crystal  symmetry  functional  result
RbNaAgSb  No. 11  r²SCAN+rVV10 shifted to the HSE06 gap  refractive index at 589 nm (at 22° from a) 3.00; refractive index at 589 nm (along b) 3.48; refractive index at 589 nm (at 38° from c) 4.03
C2H3CdCl2N3S  No. 14  r²SCAN+rVV10 shifted to the HSE06 gap  refractive index at 589 nm (at 16° from a) 1.72; refractive index at 589 nm (at 42° from c) 1.93; refractive index at 589 nm (along b) 1.96
Li2BiPaO6  No. 148  r²SCAN shifted to the HSE06 gap  refractive index at 589 nm (across c) 2.14; refractive index at 589 nm (along c) 2.20
YInS3  No. 11  r²SCAN+rVV10 shifted to the HSE06 gap  refractive index at 589 nm (along b) 2.39; refractive index at 589 nm (at 27° from c) 2.40; refractive index at 589 nm (at 14° from a) 2.45
Cs3Rb2NpO6  No. 12  r²SCAN shifted to the HSE06 gap with spin–orbit coupling  refractive index at 589 nm (along a) 1.86; refractive index at 589 nm (along b) 1.87; refractive index at 589 nm (perpendicular to the ab plane) 1.90
Tb4N2Se3  No. 12  r²SCAN shifted to the HSE06 gap  refractive index at 589 nm (at 61° from c) 2.59; refractive index at 589 nm (at 21° from a) 2.71; refractive index at 589 nm (along b) 2.71
sodium orthothiosilicate  No. 114  r²SCAN shifted to the HSE06 gap  refractive index at 589 nm (across c) 2.00; refractive index at 589 nm (along c) 1.99
RbLiPaS3  No. 63  r²SCAN+rVV10 shifted to the HSE06 gap  refractive index at 589 nm (along a) 2.28; refractive index at 589 nm (along b) 2.07; refractive index at 589 nm (along c) 2.21
demicheleite-(Cl) (bismuth sulfide chloride)  -  r²SCAN+rVV10 shifted to the HSE06 gap  refractive index at 589 nm (along a) 2.73; refractive index at 589 nm (along b) 3.00; refractive index at 589 nm (along c) 2.93
NaLi2Tl3Br6  No. 12  r²SCAN+rVV10 shifted to the HSE06 gap  refractive index at 589 nm (at 52° from a) 2.09; refractive index at 589 nm (along b) 2.10; refractive index at 589 nm (at 34° from c) 2.22
Cu2U3S7  No. 173  r²SCAN shifted to the HSE06 gap  refractive index at 589 nm (across c) 3.38; refractive index at 589 nm (along c) 3.13
CmSiBO5  No. 144  r²SCAN shifted to the HSE06 gap  refractive index at 589 nm (across c) 1.77; refractive index at 589 nm (along c) 1.79
CsFe2PuCl8  No. 5  r²SCAN+U+rVV10 shifted to the HSE06 gap  refractive index at 589 nm (along b) 1.69; refractive index at 589 nm (at 21° from a) 1.71; refractive index at 589 nm (at 12° from c) 1.74
Y2RhSbO7  Imma  r²SCAN shifted to the HSE06 gap  refractive index at 589 nm (along a) 2.21; refractive index at 589 nm (along b) 2.13; refractive index at 589 nm (along c) 2.13
C12H16Br4CuN2  P-1  r²SCAN+rVV10 shifted to the HSE06 gap  refractive index at 589 nm (at 13° from c) 1.76; refractive index at 589 nm (at 10° from a) 1.86; refractive index at 589 nm (at 27° from b) 1.95
C9H18O5  P21  r²SCAN+rVV10 shifted to the HSE06 gap  refractive index at 589 nm (along b) 1.61; refractive index at 589 nm (at 38° from c) 1.62; refractive index at 589 nm (at 39° from a) 1.63